According to ωB97M-V//ωB97X-D3(BJ), gaseous Si(NiPr2) (name: (diisopropylamido)silicon) (remark: not checked against measurements; a ground state's spin is unsure; more diffuse functions might bind the anion more) has an adiabatic electron affinity of 0.05 eV and an anion vertical detachment energy of 0.14 eV.
At the r²SCAN-D4//ωB97X-D3(BJ) level, gaseous Hf(MeCp)2Me(OMe) (name: methoxo(methyl)bis(methylcyclopentadienyl)hafnium) (remark: not checked against measurements; more diffuse functions might bind the anion more; the ion is at best metastable) shows an adiabatic electron affinity of -0.23 eV and an anion vertical detachment energy of 0.21 eV.
According to ωB97M-V//ωB97X-D3(BJ), gaseous Ta(SiCl3)Cl3 (name: trichloro(trichlorosilyl)tantalum) (remark: not checked against measurements) has an adiabatic electron affinity of 2.76 eV.
At the ωB97M-V//ωB97X-D3(BJ) level, gaseous Hf(CH2SiMe3)Cl2 (name: dichloro(trimethylsilylmethyl)hafnium) (remark: not checked against measurements) shows an adiabatic electron affinity of 1.11 eV.
According to CCSD(T)//ωB97X-D3(BJ), gaseous CH2FCF3 (name: 1,1,1,2-tetrafluoroethane) (remark: not checked against measurements; the ion is at best metastable) has an adiabatic electron affinity (the anion is much stretched) of -0.66 eV and an anion vertical detachment energy (the anion is much stretched) of 2.52 eV.
According to ωB97M-V//ωB97X-D3(BJ), gaseous InCl(dmae) (name: chloro(2-dimethylaminoethoxo)indium) (remark: not checked against measurements) has an adiabatic electron affinity of 2.40 eV.
According to ωB97M-V//ωB97X-D3(BJ), gaseous SbMe2(NHMe) (name: dimethyl(methylamido)antimony) (remark: not checked against measurements; the ion is at best metastable) has an adiabatic electron affinity of -0.71 eV and an anion vertical detachment energy of 0.58 eV.
At the PBE0-D3(BJ)//ωB97X-D3(BJ) level, gaseous SnMe3(OH) (name: hydroxotrimethyltin) (remark: not checked against measurements; the ion is at best metastable) shows an adiabatic electron affinity of -0.35 eV and an anion vertical detachment energy of 1.05 eV.
At the CCSD(T)//ωB97X-D3(BJ) level, gaseous ZnMe(OMe) (name: methoxo(methyl)zinc) (remark: not checked against measurements; the ion is at best metastable) shows an adiabatic electron affinity of -0.16 eV and an anion vertical detachment energy of 0.67 eV.
According to ωB97M-V//ωB97X-D3(BJ), gaseous NiCl(NCMe) (name: (acetonitrile)chloronickel) (remark: not checked against measurements; spin-contaminated) has an adiabatic electron affinity of 0.59 eV.
According to ωB97M-V//ωB97X-D3(BJ), gaseous ZnEt(OMe) (name: ethyl(methoxo)zinc) (remark: not checked against measurements; the ion is at best metastable) has an adiabatic electron affinity of -0.13 eV and an anion vertical detachment energy of 0.71 eV.
At the ωB97M-V//ωB97X-D3(BJ) level, gaseous ZrCl3(NCMe) (name: (acetonitrile)trichlorozirconium) (remark: not checked against measurements) shows an adiabatic electron affinity of 1.72 eV.
At the ωB97M-V//ωB97X-D3(BJ) level, gaseous InMe (name: methylindium) (remark: not checked against measurements; more diffuse functions might bind the anion more) shows an adiabatic electron affinity of 0.10 eV and an anion vertical detachment energy of 0.09 eV.
According to B2GP-PLYP-D3(BJ)//ωB97X-D3(BJ), gaseous GeHMe2Cl (name: chlorodimethylgermane) (remark: not checked against measurements; the ion is at best metastable; a dipole-bound anion wouldn't show in this basis) has an adiabatic electron affinity of -0.26 eV.
At the PBE0-D3(BJ)//ωB97X-D3(BJ) level, gaseous ClCN (name: cyanogen chloride) (remark: this method's mean absolute error is over its lab check's limit) shows an adiabatic electron affinity of 0.92 eV.
According to B2GP-PLYP-D3(BJ)//ωB97X-D3(BJ), gaseous CF2BrCF2Br (name: 1,2-dibromotetrafluoroethane) (remark: not checked against measurements) has an adiabatic electron affinity of 1.28 eV and an anion vertical detachment energy of 2.96 eV.
According to r²SCAN-D4//ωB97X-D3(BJ), gaseous SiH3(NCO) (name: (isocyanato)silane) (remark: not checked against measurements; the ion is at best metastable) has an adiabatic electron affinity of -0.26 eV and an anion vertical detachment energy of 1.36 eV.
According to CCSD(T)//ωB97X-D3(BJ), gaseous SiH3(StBu) (name: (tert-butanethiolato)silane) (remark: not checked against measurements; the ion is at best metastable) has an adiabatic electron affinity of -0.60 eV and an anion vertical detachment energy of 1.02 eV.
At the CCSD(T)//ωB97X-D3(BJ) level, gaseous C2F6 (name: hexafluoroethane) (remark: not checked against measurements; the ion is at best metastable) shows an adiabatic electron affinity (the anion is much stretched) of -1.07 eV and an anion vertical detachment energy (the anion is much stretched) of 2.51 eV.
At the B2GP-PLYP-D3(BJ)//ωB97X-D3(BJ) level, gaseous SO2F (name: fluorodioxosulfur) shows an adiabatic electron affinity of 3.83 eV.
At the r²SCAN-D4//ωB97X-D3(BJ) level, gaseous Ta(OH)3 (name: trihydroxotantalum) (remark: not checked against measurements; the ion is at best metastable) shows an adiabatic electron affinity of 0.07 eV and an anion vertical detachment energy of 0.66 eV.
According to B2GP-PLYP-D3(BJ)//ωB97X-D3(BJ), gaseous tBuSH (name: tert-butanethiol) (remark: not checked against measurements; the ion is at best metastable) has an adiabatic electron affinity (the anion is in loosely held pieces) of -0.52 eV and an anion vertical detachment energy (the anion is in loosely held pieces) of 2.45 eV.
At the ωB97M-V//ωB97X-D3(BJ) level, gaseous BH(NEtMe) (name: (ethylmethylamido)hydridoboron) (remark: not checked against measurements; the ion is at best metastable) shows an adiabatic electron affinity of -0.02 eV and an anion vertical detachment energy of 0.23 eV.
At the B2GP-PLYP-D3(BJ)//ωB97X-D3(BJ) level, gaseous IrOCl3 (name: trichlorooxoiridium) (remark: not checked against measurements; a ground state's spin is unsure; spin-contaminated) shows an adiabatic electron affinity of 3.42 eV.